Simulation summary

BaMgOS (P6$_{3}$mc)
functional: PBEsol
formation energy: -2.23 eV per atom

AuSbSe2 (R-3m)
functional: GAM
formation energy: 0.08 eV per atom

CuAl4Si (R-3m)
functional: revTPSS
remark: doubtful: it includes the strain energy of another functional's geometry
formation energy: 0.01 eV per atom

Zn2SnGeBi4 (I-4)
functional: PBEsol
formation energy: 0.15 eV per atom